DFT results

harmonic transition-state theory on r2SCAN+rVV10//rev-vdW-DF2 predicts that the reaction Ru(Me-amd)2(CO)2* → Ru(CH3NC(CH3)NCH2)(Me-amd)(CO)2* + H* on Ru(10-15) precovered with 5.9 CH3 per nm² (1.69 nm² cell, Me-amd: N,N'-dimethylacetamidinate) (remark: the same calculation in rev-vdW-DF2 missed its lab check on clean surfaces' barriers; the layer rearranges into a higher form than its reference, and a lower one may exist; the search may have missed a lower arrangement of the layer; may be too fast, as any rise to the separated fragments isn't counted) has a log10(kf/s⁻¹) at 200 °C of 2.3, a log10(kf/s⁻¹) at 300 °C of 4.3, a log10(kf/s⁻¹) at 400 °C of 5.7 and a base-10 logarithm of the reaction probability per incident gas molecule at 300 °C, if not blocked by the layer of -0.3.

harmonic transition-state theory on RPBE//rev-vdW-DF2 gives the Rh(PF₃)(a) → Rh(a) + PF₃(a) step on the Rh(111) slab with a pre-existing P adlayer of 6.0 atoms per nm² (1.01 nm² cell) (remark: the barrier may be too high, as the path starts above the reactants' lowest state) a log10(kf/s⁻¹) at 200 °C of -2.3, a log10(kf/s⁻¹) at 300 °C of 0.2 and a log10(kf/s⁻¹) at 400 °C of 1.9.

harmonic transition-state theory on r2SCAN+rVV10//rev-vdW-DF2 predicts that the reaction Si2H6* + F* → SiH3SiH2* + HF* on Si-terminated PtSi(011) (axes b < a < c) precovered with 5.1 F per nm² (1.58 nm² cell) (remark: the same calculation in rev-vdW-DF2 missed its lab check on clean surfaces' barriers; it may split as it lands; the surface itself rearranges; only an estimate, as no saddle converged) has a 200 °C forward rate constant per site at unit coverages, log10(k/s⁻¹) of -7.0, a 300 °C forward rate constant per site at unit coverages, log10(k/s⁻¹) of -3.8 and a 400 °C forward rate constant per site at unit coverages, log10(k/s⁻¹) of -1.5.

harmonic transition-state theory on r2SCAN+rVV10//rev-vdW-DF2 predicts that the decomposition of adsorbed hexafluoroacetylacetonate to adsorbed CF₃C(O)CC(CF₃)O and adsorbed H on Ir(100) (hfac: hexafluoroacetylacetonate) (remark: the same calculation in rev-vdW-DF2 missed its lab check on barriers) has a log10(kf/s⁻¹) at 200 °C of 6.7, a log10(kf/s⁻¹) at 300 °C of 7.9, a log10(kf/s⁻¹) at 400 °C of 8.7 and a log₁₀(k_−1/s⁻¹), reverse step, per site with θ = 1 for each reacting adsorbate, T = 300 °C of 3.1.

harmonic transition-state theory on optB88-vdW//rev-vdW-DF2 gives the reaction CCHN* → CHC* + N* on Co/Si-terminated CoSi2(110) (remark: the same calculation in rev-vdW-DF2 missed its lab check on barriers) a log10(kf/s⁻¹) at 200 °C of 2.4, a log10(kf/s⁻¹) at 300 °C of 4.3, a log10(kf/s⁻¹) at 400 °C of 5.7 and a log₁₀(k_−1/s⁻¹), reverse step, per site with θ = 1 for each reacting adsorbate, T = 300 °C of 8.6.

harmonic transition-state theory on r2SCAN+rVV10//rev-vdW-DF2 predicts that splitting of Mo(C₆H₆)₂* into Mo(C₆H₆)* and C₆H₆* on the (110) face of molybdenum with preadsorbed oxygen at 11.4 × 10¹⁴ cm⁻² (1.75 nm² cell) (remark: the same calculation in rev-vdW-DF2 missed its lab check on clean surfaces' barriers; includes a transfer of charge that depends on the cell, and is probably overstated; the layer has a lower arrangement that the search missed; the path may rise further; only an estimate, as no saddle converged) has a log10(kf/s⁻¹) at 200 °C of 5.4, a log10(kf/s⁻¹) at 300 °C of 6.6 and a log10(kf/s⁻¹) at 400 °C of 7.5.

harmonic transition-state theory on r2SCAN+rVV10//rev-vdW-DF2 predicts that the cleavage of CH₃C(O)CHCCH₂* into CH₃CCHCCH₂* and O* on Al/Cu-terminated η2-CuAl(001) (setting with b shortest and a longest) (remark: the same calculation in rev-vdW-DF2 missed its lab check on barriers; the surface itself rearranges) has a log10(kf/s⁻¹) at 200 °C of 2.3, a log10(kf/s⁻¹) at 300 °C of 4.0, a log10(kf/s⁻¹) at 400 °C of 5.3, a log₁₀(k_−1/s⁻¹), reverse step, per site with θ = 1 for each reacting adsorbate, T = 300 °C of 2.4 and a log10 of the reaction probability per incident gas molecule at 300 °C of 0.0.

harmonic transition-state theory on rev-vdW-DF2 gives CHCHCHCHC* dissociation into CHCHCHC* and CH* on Pt(111) (remark: this method missed its lab check on barriers) a log10(kf/s⁻¹) at 200 °C of 0.3, a log10(kf/s⁻¹) at 300 °C of 2.6, a log10(kf/s⁻¹) at 400 °C of 4.2 and a log₁₀(k_−1/s⁻¹), reverse step, per site with θ = 1 for each reacting adsorbate, T = 300 °C of 2.0.